Task: estimate the a test of r2SCAN+rVV10's magnetic order (no splitting calculated) result for Nb2FeS4 [Cc].
Answer: mean altermagnetic spin-splitting energy calculated with the HSE06 hybrid functional 0.000 eV

Task: estimate the DFT-PBEsol result for Zr9O [C2/m].
Answer: formation energy from the elements -0.57 eV per atom

Q: What does r2SCAN+rVV10 give for PbRbF3 [Pna21]?
A: The calculated density is 5.71 g/cm3 and the cohesive energy (E_coh) is 4.02 eV per atom.

Q: What does r2SCAN+rVV10 give for InTlSb2O8 [C2]?
A: The formation energy from the elements is -1.49 eV per atom.

Q: What does DFT-r2SCAN give for InZn2AgS4 [Pc]?
A: The magnetic moment is 0.00 μB per atom.

Q: What does DFT-r2SCAN give for Sr3Ge4O7Se4 [Cm]?
A: The calculated density is 4.15 g/cm3 and the cohesive energy (E_coh) is 4.66 eV per atom.

Task: estimate the DFT-r2SCAN result for BiSrF7 [P21].
Answer: magnetic moment 0.00 μB per atom

Q: What does r2SCAN with spin-orbit coupling give for AlGaCu2Se4 [I-4]?
A: The bandgap computed using r2SCAN with SOC is 1.02 eV.
In the lab, CuAl0.5Ga0.5Se2 (alloy) shows a band gap of 2.21 eV (single crystal, 10 K, from A exciton series, wavelength-modulated reflectivity).